Computed values

Compound	Space group	Case	Method	Result
CaF2	Pnma	(010) surface, 7.3 Å film	PBEsol	E_vac − E_CBM 0.85 eV
NaBi₃(0001) surface	P6₃/mmc	thickness t = 5.6 Å	PBE+D3(BJ)	DOS within ~0.2 eV of EF 0.629 states/eV per atom